DFT results

TaWS4 in P-6m2, no. 187
functional: rev-vdW-DF2
electronic DOS in a window of about ±0.2 eV centered on the Fermi energy: 0.393 states/eV per atom

PdAuPb8 in C222
functional: PBEsol
remark: doubtful
electronic DOS in a window of about ±0.2 eV centered on the Fermi energy: 0.559 states/eV per atom

nickel selenide (NiSe), nanosheet, +2% biaxial strain in its plane
functional: r2SCAN
electronic DOS in a window of about ±0.2 eV centered on the Fermi energy: 1.096 states/eV per atom

Ti2V2Si3Ge in Pm, no. 6, -1.2% uniaxial strain along [100]
functional: PW91
electronic DOS in a window of about ±0.2 eV centered on the Fermi energy: 0.705 states/eV per atom

W2PtNi in C2/m
functional: PBE
electronic DOS in a window of about ±0.2 eV centered on the Fermi energy: 0.882 states/eV per atom
Fermi velocity averaged over the Fermi surface: 4.427 10⁵ m/s

Zr5C2O3 in R-3m, no. 166
functional: LAK
electronic DOS in a window of about ±0.2 eV centered on the Fermi energy: 0.387 states/eV per atom

molybdenum mononitride (MoN) in P63/mmc, no. 194, +0.8% uniaxial strain along [0001]
functional: PBEsol
remark: doubtful: the average over energy may be far from the value at the Fermi level itself, and can even change the other way
electronic DOS in a window of about ±0.2 eV centered on the Fermi energy: 0.379 states/eV per atom

Na6ZnSb2 in C2/m, no. 12
functional: r2SCAN
electronic DOS in a window of about ±0.2 eV centered on the Fermi energy: 0.256 states/eV per atom